{"formula": "K5Bi2F12", "sg": "C2/m", "xc": "DFT-HSE06", "calculated band gap [eV]": 0.1}
{"formula": "LiHgPO4", "sg": "#113", "xc": "DFT-HSE06", "calculated least direct gap [eV]": 4.37, "calculated band gap with spin-orbit coupling [eV]": 3.60, "calculated least direct gap with spin-orbit coupling [eV]": 4.30}
{"formula": "La2Pt3P", "sg": "#69", "xc": "DFT-r2SCAN", "calculated band gap [eV]": 0.0}
{"formula": "CsLiLa2O4", "sg": "Cmcm", "xc": "DFT-r2SCAN", "bulk modulus [GPa]": 79}